Calculated properties

When Ba3Pd2O7 (No. 139) is calculated with DFT (r2SCAN), the interband ε2 (3 eV) is 2.9 and the interband ε2 (5 eV) is 1.3.
We ran DFT (r2SCAN) on Ca4Tl3Sn (No. 123) and found that its interband ε2 (0.5 eV) is 59, its interband ε2 (0.75 eV) is 25, its interband ε2 (1 eV) is 22, its interband ε2 (1.25 eV) is 17, its interband ε2 (1.5 eV) is 11 and its interband ε2 (2 eV) is 5.6.